Relaxed structures from a DFT study of these cases:
- cleavage on the (01-12) plane of SiO2 (P3121); α-quartz structure
- the (01-12) surface of SiO2 (P3121); α-quartz structure, cut between atomic planes 0.23 Å apart, with O outermost on one side and Si on the other

They can include metastable forms, forms that only their symmetry keeps from distorting, and reference structures, such as a clean host or a free molecule. Many lattices were held, and may come from another functional. Learned potentials proposed many of the starting structures, and made any amorphous part.

A slab (42 O and 21 Si atoms), relaxed in r2SCAN with the first 17 atoms held:
63
Lattice="4.9146 0 0 0 10.0871 0 0 0 28.3" pbc="T T F"
O 4.602 6.95 12.077
Si 1.151 7.49 12.484
O 1.093 1.589 12.71
Si 0.155 0.28 12.792
O 1.093 9.057 12.875
Si 1.151 3.157 13.101
O 4.602 3.697 13.508
O 1.678 6.659 13.762
O 4.135 0.396 14.106
O 2.144 3.359 14.36
Si 3.608 3.898 14.767
O 3.55 8.085 14.993
Si 2.613 6.775 15.076
O 3.55 5.466 15.158
Si 3.608 9.653 15.384
O 2.144 0.105 15.791
O 4.135 3.068 16.045
O 1.389 3.909 6.659
O 3.503 7.874 6.964
O 2.102 1.509 7.604
Si 2.389 3.086 7.64
O 3.898 3.701 7.719
Si 0.371 4.581 7.75
O 0.415 6.124 7.935
O 0.905 8.929 7.942
Si 4.636 7.728 7.971
Si 1.329 0.272 8.491
O 1.552 3.826 9.02
O 4.907 1.028 9.065
O 4.244 7.687 9.603
O 2.4 0.141 9.699
Si 3.704 0.966 10.135
O 3.464 5.217 10.349
O 3.327 2.552 10.38
Si 2.508 3.931 10.459
Si 3.627 6.82 10.777
O 2.152 7.284 11.237
O 4.139 0.25 11.497
O 1.588 3.993 11.771
O 1.652 6.986 16.364
O 4.603 9.816 16.621
O 1.21 4.508 16.92
Si 1.129 0.292 17.032
O 1.137 1.872 17.332
Si 0.287 3.219 17.285
Si 1.054 6.012 17.488
O 4.429 6.327 17.858
O 1.535 9.527 18.345
O 4.757 3.559 18.842
O 1.952 6.195 18.844
O 3.664 0.921 18.909
Si 3.47 6.725 19.108
O 3.605 8.301 19.291
Si 2.797 9.66 19.339
O 2.008 2.679 20.073
Si 3.173 1.618 20.332
Si 0.54 3.262 20.308
O 3.992 6.047 20.464
O 2.511 0.199 20.84
O 4.422 2.288 21.096
Si 0.513 6.085 21.187
O 0.856 4.528 21.272
O 1.318 7.27 21.66

A slab (42 O and 21 Si atoms), relaxed in r2SCAN with the first 15 atoms held:
63
Lattice="4.9146 0 0 0 10.0871 0 0 0 29.3" pbc="T T F"
Si 1.151 3.157 12.694
O 4.602 3.697 13.101
O 1.678 6.659 13.355
O 4.135 0.396 13.699
O 2.144 3.359 13.953
Si 3.608 3.898 14.36
O 3.55 8.085 14.586
Si 2.613 6.775 14.669
O 3.55 5.466 14.751
Si 3.608 9.653 14.977
O 2.144 0.105 15.384
O 4.135 3.068 15.638
O 1.678 6.891 15.983
O 4.602 9.854 16.237
Si 1.151 0.306 16.644
O 2.605 4.256 6.404
O 0.528 6.07 7.019
Si 1.989 5.336 7.282
O 0.249 8.629 7.374
O 2.922 6.783 7.478
Si 4.47 7.077 7.728
Si 0.711 9.756 8.346
O 4.564 0.787 8.652
O 1.624 4.765 8.852
O 2.117 10.046 9.015
O 4.524 7.345 9.368
Si 3.302 0.953 9.68
O 2.851 2.467 9.708
Si 2.429 4.033 9.994
O 3.728 4.965 10.297
Si 3.732 6.558 10.554
O 2.252 7.193 10.848
O 3.855 0.348 11.077
O 1.618 3.976 11.402
O 4.627 6.844 11.854
Si 1.183 7.456 12.045
O 1.024 1.588 12.25
O 0.975 9.075 12.202
Si 0.038 0.309 12.31
Si 0.038 3.155 17.028
O 1.024 1.875 17.088
O 0.975 4.476 17.136
Si 1.183 6.095 17.293
O 4.627 6.707 17.484
O 1.618 9.575 17.936
O 3.855 3.115 18.26
O 2.252 6.358 18.489
Si 3.732 6.993 18.783
O 3.728 8.585 19.041
Si 2.429 9.517 19.343
O 2.851 0.996 19.629
Si 3.302 2.511 19.657
O 4.524 6.205 19.969
O 2.117 3.504 20.322
O 1.624 8.786 20.486
O 4.564 2.677 20.685
Si 0.711 3.795 20.991
Si 4.47 6.473 21.61
O 2.922 6.768 21.86
O 0.249 4.922 21.963
Si 1.989 8.215 22.056
O 0.528 7.481 22.319
O 2.605 9.294 22.934

A slab (42 O and 21 Si atoms), relaxed in r2SCAN with the first 15 atoms held:
63
Lattice="4.9146 0 0 0 10.0871 0 0 0 29.3" pbc="T T F"
Si 1.151 3.157 12.694
O 4.602 3.696 13.101
O 1.678 6.659 13.355
O 4.135 0.395 13.699
O 2.144 3.358 13.953
Si 3.608 3.898 14.36
O 3.55 8.084 14.586
Si 2.613 6.775 14.669
O 3.55 5.465 14.751
Si 3.608 9.652 14.977
O 2.144 0.105 15.384
O 4.135 3.067 15.638
O 1.678 6.891 15.983
O 4.602 9.854 16.237
Si 1.151 0.306 16.644
O 3.229 6.103 6.426
O 0.073 8.427 7.341
O 0.709 5.983 7.358
Si 4.341 6.938 7.357
Si 2.235 5.691 7.708
O 2.124 4.326 8.543
O 4.104 0.307 8.649
O 3.183 6.767 8.606
Si 0.266 9.205 8.831
O 1.655 9.946 9.337
Si 3.024 0.699 9.79
O 2.953 2.317 9.829
O 4.766 7.985 9.816
Si 2.66 3.901 10.06
O 3.794 5.046 10.286
Si 3.755 6.735 10.484
O 2.261 7.237 10.891
O 3.737 0.232 11.177
O 1.672 3.951 11.353
O 4.639 6.743 11.857
Si 1.15 7.457 12.063
O 0.971 1.598 12.207
Si 0.005 0.288 12.307
O 0.955 9.066 12.28
Si 0.005 3.175 17.03
O 0.971 1.865 17.13
O 0.955 4.484 17.057
Si 1.15 6.093 17.274
O 4.639 6.807 17.481
O 1.672 9.599 17.984
O 3.737 3.23 18.16
O 2.261 6.313 18.446
Si 3.755 6.815 18.854
O 3.794 8.504 19.052
Si 2.66 9.649 19.277
O 2.953 1.146 19.508
Si 3.024 2.764 19.548
O 4.766 5.565 19.521
O 1.655 3.603 20
Si 0.266 4.344 20.506
O 4.104 3.156 20.689
O 3.183 6.783 20.732
O 2.124 9.224 20.794
Si 2.235 7.858 21.629
O 0.073 5.123 21.997
Si 4.341 6.612 21.981
O 0.709 7.567 21.98
O 3.229 7.447 22.911

A slab (42 O and 21 Si atoms), relaxed in r2SCAN with the first 16 atoms held:
63
Lattice="4.9146 0 0 0 10.0871 0 0 0 30.4" pbc="T T F"
O 4.602 6.95 13.355
Si 1.151 7.49 13.762
O 1.093 1.589 13.988
Si 0.155 0.28 14.07
O 1.093 9.057 14.153
Si 1.151 3.157 14.379
O 4.602 3.697 14.786
O 1.678 6.659 15.04
O 4.135 0.396 15.384
O 2.144 3.359 15.638
Si 3.608 3.898 16.045
O 3.55 8.085 16.271
O 3.55 5.466 16.436
Si 2.613 6.775 16.354
Si 3.608 9.653 16.662
O 2.144 0.105 17.069
O 4.87 3.959 7.344
O 3.936 1.352 7.758
Si 3.811 3.033 8.122
O 2.275 3.51 8.173
O 4.091 8.601 8.408
Si 3.561 0.047 8.586
Si 0.892 4.243 8.836
O 0.443 5.97 8.79
O 1.971 0.226 8.888
Si 4.803 7.335 9.381
O 4.646 3.204 9.54
O 1.096 8.215 10.051
O 4.388 0.338 10.194
Si 1.119 9.789 10.156
O 1.683 4.442 10.384
O 3.816 7.205 10.655
O 1.927 0.208 11.438
Si 3.387 0.906 11.56
O 3.185 2.457 11.607
Si 2.466 3.949 11.663
O 3.644 4.992 12.027
Si 3.585 6.586 12.133
O 2.162 7.232 12.547
O 4.148 0.19 12.752
O 1.57 3.914 13.029
O 4.132 3.041 17.298
O 1.684 6.839 17.662
O 4.587 9.867 17.953
Si 1.138 0.37 18.304
Si 4.876 3.169 18.735
O 1.005 1.9 18.765
O 0.777 4.565 18.76
Si 1.142 6.125 19.006
O 4.727 6.988 19.366
O 1.741 9.585 19.583
O 3.709 3.014 19.827
O 2.282 6.261 20.148
Si 3.757 6.694 20.643
Si 2.794 9.683 20.765
O 3.486 8.332 21.199
Si 3.012 2.789 21.298
O 1.517 3.381 21.334
O 3.002 1.022 21.367
O 4.518 5.596 21.494
O 4.073 3.223 22.399
Si 0.424 4.315 22.378
O 1.169 4.849 23.585

A slab (42 O and 21 Si atoms), relaxed in r2SCAN with the first 17 atoms held:
63
Lattice="4.9146 0 0 0 10.0871 0 0 0 28.3" pbc="T T F"
O 4.602 6.95 12.077
Si 1.151 7.49 12.484
O 1.093 1.589 12.71
Si 0.155 0.28 12.792
O 1.093 9.057 12.875
Si 1.151 3.157 13.101
O 4.602 3.697 13.508
O 1.678 6.659 13.762
O 4.135 0.396 14.106
O 2.144 3.359 14.36
Si 3.608 3.898 14.767
O 3.55 8.085 14.993
Si 2.613 6.775 15.076
O 3.55 5.466 15.158
Si 3.608 9.653 15.384
O 2.144 0.105 15.791
O 4.135 3.068 16.045
O 1.099 4.19 6.814
O 4.376 6.675 6.96
O 1.903 1.671 7.491
Si 4.881 5.159 7.498
O 3.615 4.08 7.599
Si 2.139 3.325 7.733
O 0.959 8.93 7.975
Si 0.173 7.486 8.27
Si 1.261 0.446 8.466
O 0.86 6.014 8.675
O 4.73 0.967 8.96
O 1.717 3.527 9.287
O 4.068 7.727 9.526
O 2.289 0.378 9.713
Si 3.694 1.019 10.204
O 3.511 5.221 10.394
Si 2.647 3.864 10.568
O 3.61 2.562 10.709
Si 3.607 6.797 10.795
O 2.146 7.32 11.226
O 4.177 0.136 11.458
O 1.687 4.02 11.851
O 1.716 7.021 16.408
O 4.618 9.845 16.633
O 1.102 4.587 16.727
Si 1.149 0.342 17.033
Si 0.313 3.266 17.221
O 1.185 1.931 17.292
Si 1.183 5.99 17.516
O 4.753 6.525 18.25
O 1.652 9.659 18.377
O 2.214 5.735 18.73
O 4.831 3.661 18.771
O 3.793 1.109 18.91
O 3.771 8.552 19.448
Si 2.914 9.865 19.359
Si 4.486 7.17 19.728
O 2.103 2.829 20.007
Si 0.667 3.491 20.214
Si 3.314 1.846 20.312
Si 1.989 6.058 20.304
O 1.021 7.361 20.447
O 3.511 6.336 20.764
O 2.65 0.435 20.863
O 1.085 4.873 20.962
O 4.527 2.598 21.083
